Q: What does r2SCAN, from the Fermi surface give for TcAl2 intermetallic in I4/mmm?
A: The ⟨ωp⟩ is 3.65 eV.

Task: estimate the DFT (r2SCAN) result for barium lanthanum titanium nitride (BaLaTiN3) in C2/c.
Answer: density ρ 5.76 g cm⁻³, ΔE vs. competing phases -47 meV/atom and energy of cohesion 5.74 eV per atom